Crystal	Space group	Case	Method	Remark	Result
Al2SbAs	P-4m2	Ta on Al's site, an ordered alloy, with the pure elements as reservoirs	hybrid DFT (HSE06)	a hybrid suits this metal reservoir poorly; not checked against measurements	formation energy with Fermi level in mid gap 2.77 eV; most stable charge with Fermi level in mid gap 0.00 e; formation energy with Fermi level at valence band top (charge +2) 2.12 eV; formation energy with Fermi level at valence band top (charge +1) 2.18 eV; formation energy with Fermi level at valence band top (charge 0) 2.77 eV
Rh(CH2CHCHCH2)Cp adsorbed on Rh(100)	-	-	RPBE//rev-vdW-DF2	the same calculation in rev-vdW-DF2 missed its lab check on binding energies; an adsorbate's ring lies on the surface, and has nearly left its metal	harmonic free energy of adsorption at 10 Pa (200 °C) 0.01 eV; harmonic free energy of adsorption at 10 Pa (300 °C) 0.30 eV; harmonic free energy of adsorption at 10 Pa (400 °C) 0.59 eV
the reaction Mo(N(CH3)2)4* → Mo(CH3NCH2)(N(CH3)2)3* + H* on Mo(110) precovered with 5.7 CH3 per nm²	-	1.75 nm² cell	RPBE//rev-vdW-DF2	the reactant is unbound in this method, so this means little	activation barrier from the adsorbed reactant 0.40 eV
beta-Si3N4	-	germanium-boron pair (Ge_Si–B_Si), ground-state configuration in each charge state	DFT (r2SCAN)	not checked against measurements	relaxation volume (charge -1, Fermi level at the valence band top) -2.9 Å³; relaxation volume (charge -1, Fermi level at the conduction band bottom) -5.2 Å³; slope of the formation energy with tensile biaxial strain in the (001) plane (charge -1, Fermi level at the valence band top) 77 meV/%; slope of the formation energy with tensile strain under uniaxial stress along [100] (charge -1, Fermi level at the valence band top, minimum over orientations) 17 meV/%; slope of the formation energy with tensile strain under uniaxial stress along [100] (charge -1, Fermi level at the valence band top, maximum over orientations) 30 meV/%
the Wulff shape of β (C2/m) Ga2O3	-	bare, built from the faces (-201), (001), (010), (100)	r2SCAN+rVV10	not checked against measurements	area share of the (100) faces 43 %; area share of the (001) faces 9 %; area share of the (-201) faces 24 %; area share of the (010) faces 24 %
rutile (TiO2)	-	substitutional platinum impurity at the titanium site, charge +1, spin 1/2, about C1 symmetry, nucleus: Ti with 6 O at 1.82 to 2.12 Å, 2.12 Å from the atom with the most spin	r2SCAN on HSE06 geometries	-	net spin on the atom (in its Voronoi cell) -0.010 electrons
hydroxylated (-111)-oriented monoclinic HfO2 surface with 2.3 × 10¹⁴ terminal and 2.3 × 10¹⁴ bridging OH per cm²	-	band of the bend of OH bonded to two Hf (the higher in wavenumber of 2 such; 3 modes per cell) at the reacting site before the step O-H* + TaCl5 → O-TaCl4* + HCl, 1.3 nm² per periodic cell	rev-vdW-DF2	such values missed their lab check in r2SCAN+rVV10	harmonic wavenumber (intensity-weighted mean) 1073 cm-1
MgZn7Se8	F-43m	substitutional sodium impurity at the zinc site, ordered alloy, 24g site, 4 Se neighbours at a mean 2.46 Å	r2SCAN with HSE06 band edges	such peaks were too low in GaN; this method missed its lab check on levels	emission peak if radiative (electron capture at charge 0) 1.55 eV
hydroxylated (101) face of α-cristobalite SiO2 with 4.9 OH nm⁻² present as single silanols	-	band of the bend of OH bonded to Si (the highest in wavenumber of 3 such; one mode per cell) at the reacting site before the step O-Ru(C5H5)(CO)2* + H2O → O-Ru(OH)(CO)2* + CpH (earlier: RuCpEt(CO)2 binds at O-H and loses Et as C2H6), 1.6 nm² per periodic cell	DFT-PBEsol	such values missed their lab check in r2SCAN+rVV10	harmonic wavenumber 1099 cm-1
antipolar orthorhombic (Pbca) ZrO2 with Si on 3.12% of the cation sites and Ce on 3.12% of the cation sites	-	stress-free, one quasi-random Zr30SiCeO64 cell	r2SCAN+rVV10	-	effective coordination number of O 3.3; mean bond length of O 2.126 Å
isolated V atom on substrate-free 1T-PtS2 single layer with a cross-layer S vacancy pair on nearest-neighbour top and bottom sites	-	-	r2SCAN+rVV10	this method missed its lab check; may not be converged; the empty opening is metastable	energy relative to the free atom (at the transition state for passing through) -4.41 eV; energy relative to bulk V (at the transition state for passing through) 0.50 eV
reaction Co(iPr-amd)2* → Co(CH3CH(CH2)NC(CH3)NCH(CH3)CH3)(iPr-amd)* + H* on Co/Si-terminated CoSi(100) precovered with 5.1 Cl per nm²	-	1.56 nm² cell, iPr-amd: N,N'-diisopropylacetamidinate	harmonic transition-state theory on optB88-vdW//rev-vdW-DF2	the same calculation in rev-vdW-DF2 missed its lab check on clean surfaces' barriers; the surface itself rearranges; the layer rearranges into a higher form than its reference, and a lower one may exist; may be too fast, as any rise to the separated fragments isn't counted	log10 of the reaction probability per collision from the gas (300 °C, if the layer doesn't block it) -6.9
polar orthorhombic Hf0.5Zr0.5O2(111) thin film (space group Pca2_1) with rhodium (111) top and bottom electrodes shorted together	-	6 cation planes thick, ordered alloy, fcc Rh strained to fit the film, abrupt single-domain model, polarization counted from cubic fluorite, with 1/2 O added and 1/2 H added for each outermost cation at its top interface, polarized toward the top interface, at the interface that the polarization points away from	r2SCAN+rVV10	not checked against measurements	areal density of contacts from the film's Hf to the electrode's Rh 15.5 per nm²; shortest length of contacts from the film's Hf to the electrode's Rh 2.95 Å; mean length of contacts from the film's Hf to the electrode's Rh 3.39 Å
wurtzite Al0.67Sc0.33N(0001) thin-film capacitor with its top and bottom Pt(111) electrodes shorted together	-	8 cation planes thick, ordered alloy with zigzag chains of the rarer cation, fcc Pt strained to fit the film, abrupt single-domain model, with Hf in place of all the outermost cations at its top interface, polarized toward the top interface	PBEsol with a finer k-mesh on r2SCAN+rVV10 geometries	the same calculation in HSE06 missed its lab check	electron barrier (interface that the polarization points away from) 1.29 eV; electron barrier (interface that the polarization points toward) 0.76 eV; hole barrier (interface that the polarization points away from) 1.26 eV; hole barrier (interface that the polarization points toward) 1.79 eV
AlAs	F-43m	interstitial Cu at the As core of the perfect 60° dislocation, Burgers vector 1/2⟨110⟩, line along ⟨110⟩, glide plane (111), core structure: glide set, with a 5/7 ring and a single period, one defect per 16.1 Å of line	HSE06 on r2SCAN geometries	the same calculation in r2SCAN missed its lab check in Si; includes the potential of a charged line, which depends on the cell	binding energy to the dislocation (positive if they attract, charge +1) 1.14 eV; binding energy to the dislocation (positive if they attract, charge -1) 2.30 eV
bare AlN(10-10)	-	C atom (in C2H6N; bonded to 3 H and N; C-N 1.46 Å) of the adsorbed product of the step Ti(NMe2)4 → Ti(NMe2)3* + NMe2*, coverage 1.08 per nm²	r2SCAN on r2SCAN+rVV10 geometries	the product may have lower forms	Bader charge of C (ground state) 0.35 e; Bader charge of C (with the core hole, counting its charge) -0.78 e; adsorbate's gain of Bader electrons with the core hole (which overstates the charge transfer) 0.17
H_i near the interface between amorphous Al2O3 and β-Ga2O3(-201)	-	4.3 Å into the β-Ga2O3 from interface 1, bonded to 1 O at charge +1, bonded to 2 Ga at charge -1, Fermi level at the VBM of β-Ga2O3, against H2 molecules	DFT (r2SCAN)	one site in one model; not checked against measurements	formation energy (charge +1) -2.12 eV; formation energy (charge -1) 4.75 eV
transition state of the gas-phase abstraction Co(EtCp)2 + OH → Co(cyclo[C(CH2CH2)CHCHCHCH])(EtCp) + H2O	-	triplet pathway	ωB97X-D3(BJ)	-	magnitude of the imaginary frequency 987 cm-1; total Hirshfeld charge on the first reactant's atoms 0.12 e; net spin population on the first reactant's atoms 1.38
alpha-GaN	-	sulfur-iron pair (S_N–Fe_Ga), charge +1, spin 5/2, about C3v symmetry, nucleus: Ga with 4 N at 1.93 to 1.96 Å, 2.92 Å from the atom with the most spin, mean of 3 alike	r2SCAN on HSE06 geometries	-	net spin on the atom (in its Voronoi cell) 0.008 electrons
indium gallium oxide (amorphous, 3 In per 1 Ga)	-	O atom (bonded to 4 In; 2.80 Å from the defect) at an O vacancy (charge +2; the missing O was bonded to 3 In and 1 Ga; nearest metals In at 2.0 Å, In at 2.0 Å, Ga at 2.2 Å, In at 2.6 Å and Ga at 3.7 Å)	HSE06 on r2SCAN geometries	such values missed their lab check; a learned potential made the glass	quadrupole coupling C_Q of ¹⁷O 6.99 MHz
amorphous In-Ga-Zn oxide (In:Ga:Zn = 1:3:6)	-	Zn atom (bonded to 4 O; 3.96 Å from the defect) at an O vacancy holding one H (charge +1; as H on metal; the missing O was bonded to 1 Ga and 2 Zn; nearest metals Zn at 1.8 Å, Ga at 1.8 Å, Ga at 2.8 Å, Zn at 2.9 Å and Zn at 3.4 Å)	HSE06 on r2SCAN geometries	such values missed their lab check; a learned potential made the glass	quadrupole coupling C_Q of ⁶⁷Zn 46.5 MHz
indium gallium oxide (amorphous, 2 In per 1 Ga)	-	H atom (of a hydroxyl; nearest O at 0.979 and 1.89 Å; its O has In at 2.19 Å (which has 6 O), In at 2.34 Å (6 O), In at 2.49 Å (6 O)) at interstitial H (charge +1; as a hydroxyl; nearest metals In at 2.5 Å, In at 2.7 Å, In at 2.7 Å, In at 2.8 Å and In at 2.9 Å)	HSE06 on r2SCAN geometries	such values missed their lab check, which had only other elements; a learned potential made the glass	quadrupole coupling C_Q of ²H 0.253 MHz; field-gradient asymmetry η 0.05
gas-phase proton-transfer reaction SiBr2I2 + HI → SiBrI3 + HBr	-	-	transition-state theory with Eckart tunneling on CCSD(T)//ωB97X-D3(BJ)	the same calculation in ωB97M-V missed its lab check on rates; its basis overbinds saddles with such heavy atoms, so the barrier is probably too low	log10 of the rate constant in cm³ molecule⁻¹ s⁻¹ (100 °C, high-pressure limit) -38.0; log10 of the rate constant in cm³ molecule⁻¹ s⁻¹ (200 °C, high-pressure limit) -32.8; log10 of the rate constant in cm³ molecule⁻¹ s⁻¹ (300 °C, high-pressure limit) -29.4; log10 of the rate constant in cm³ molecule⁻¹ s⁻¹ (400 °C, high-pressure limit) -27.0
atomic Cl adsorbed on Si-terminated C54-TiSi2(111) precovered with 3.9 (Cp) per nm²	-	slab cell with a surface area of 1.82 nm²	rev-vdW-DF2	this method missed its lab check on clean surfaces; the surface itself rearranges; the layer has a lower arrangement that the search missed	adsorption energy (negative if bound) -3.42 eV